Simulation summary

With DFT-PBEsol, we obtain for Y6Rh2Al5ZnGe4 (Amm2) a computed band gap of 0.00 eV. Calculations on RhGa (No. 198) (biaxially strained by +2% in the (001) plane) with DFT-PBEsol yield a computed band gap of 0.00 eV. Calculations on CuPtPd₄Au₂ (No. 139) with DFT-HSE06 yield a computed band gap of 0.00 eV. Calculations on Rb₂TeBr₂Cl₂I₂ (No. 12) (uniaxial strain ∥ [010]: -1.5%) with DFT-HSE06 yield a computed band gap of 2.53 eV. With B1WC, we obtain for Ba₂LaNbO₆ (No. 12) a computed band gap of 4.51 eV. Calculations on Zr₃TiO₈ (No. 215) (biaxially strained by -2.4% in the (001) plane) with DD-r2SCANH yield a computed band gap of 5.56 eV. With DFT-PBEsol, we obtain for Rb₂CdGeSe₄ (No. 82) a computed band gap of 1.47 eV. With r2SCAN+rVV10, we obtain for BTe (No. 42) (under +2.25% shear between [010] and [100]) a computed band gap of 1.50 eV. Calculations on SnS₂O₈ (No. 12) (at a pressure of 1 GPa) with GW (G0W0 from HSE06) yield a computed band gap of 6.50 eV. Calculations on PtCo4Ni3 (Pmm2) (-1% biaxial strain in the (010) plane) with HISS yield a computed band gap of 0.00 eV. With DFT (LDA), we obtain for CO₂ (No. 62) (at a pressure of 1 GPa) (remark: doubtful: the pseudopotential, basis or grid may have caused an error) a computed band gap of 7.11 eV. With DFT-HSE06, we obtain for InGaWO₆ (No. 163) (uniaxial strain ∥ [0001]: -1.5%) a computed band gap of 4.11 eV. Calculations on RhSn (No. 198) (at a pressure of 4.5 GPa) with DFT (LDA) yield a computed band gap of 0.00 eV. Calculations on Fe₃Co₃Pd₄ (No. 156) with DFT-HSE06 yield a computed band gap of 0.00 eV. Calculations on Ti₃Ni₃PtAs₄ (No. 8) with DFT-HSE06 yield a computed band gap of 1.00 eV. With sX-LDA, we obtain for Bi₂In₂Te₃S₃ (No. 6) a computed band gap of 0.74 eV. Calculations on Eu2Zn7Al (P-4m2) (+2% uniaxial strain along [110], other dimensions held) with DFT-HSE06 yield a computed band gap of 0.00 eV. With DFT-HSE06, we obtain for Ga2TeSe2 (P1) (+2.4% biaxial strain in the (001) plane) a computed band gap of 1.97 eV. Calculations on AgInSn (No. 99) (at a pressure of 4 GPa) with DFT-r2SCAN yield a computed band gap of 0.00 eV. With DFT-HSE06, we obtain for TaAs (No. 109) (+2% [100] uniaxial strain, lateral dimensions fixed) a computed band gap of 0.00 eV. Calculations on Al₃B₂Sb₅ (No. 119) ((001) biaxial strain, ε∥ = -4.5%, ε⊥ = 0) with sX-LDA yield a computed band gap of 0.40 eV. Calculations on LaMgGa (No. 194) with r2SCAN+D3(BJ) yield a computed band gap of 0.00 eV. With non-SCC DFTB+LJ (tight binding), we obtain for C₂₂H₁₆N₂ (No. 14) (at a pressure of 0.5 GPa) a computed band gap of 2.85 eV. Calculations on In4Sb3Se (Cmmm) with AM05 yield a computed band gap of 0.00 eV. Calculations on Cu₄Cd₂Ge₂SeSTe₆ (No. 8) ((001) biaxial strain, ε∥ = +3%, ε⊥ = 0) with DFT-HSE06 yield a computed band gap of 0.63 eV. Calculations on BeCu2SiTeSe3 (Cm) with SCAN0 yield a computed band gap of 2.07 eV. With HISS+SOC, we obtain for Y₃Sc₃Ga₂N₈ (No. 160) a computed band gap of 1.82 eV. Calculations on Ag5Cu3 (P4/mmm) with AM05 yield a computed band gap of 0.00 eV. Calculations on Heusler InMnAu₂ with PBEsol+DMFT yield a computed band gap of 0.00 eV. Calculations on C₁₀H₆Te₂ (No. 2) with HSE06+D3 yield a computed band gap of 2.80 eV. Calculations on Li₂CdSn (No. 216) (lattice fixed to that of Li₂MgSn) with DFT-r2SCAN yield a computed band gap of 0.00 eV. As measured, ZnSe (phase not stated) has a band gap of 2.8 eV (77 K). With DFT-HSE06, we obtain for 4H-ZnSe (P63mc configuration 2 prior to optimization) a computed band gap of 2.45 eV.